Compound & Theory & d$_{TS}$(Cu-C), breaking bond [Å] & Magnitude of the imaginary vibrational wavenumber at the saddle point, slab kept rigid [cm⁻¹] & net charge on the adsorbate at the saddle point (Bader partitioning) [e] & ZPE(TS) − ZPE(reactant state) [eV] \\
\hline
reaction Cu(C2H5)* → Cu* + C2H5* on Al-terminated θ-CuAl2(001) & rev-vdW-DF2 & 3.49 & 30 & -1.47 & -0.01 \\